Computed values

IrCu3 (Fm-3m) was studied in PET-OMat-S (machine-learned potential) (remark: without LO-TO splitting), where its highest zone-center phonon frequency equals 213 cm-1.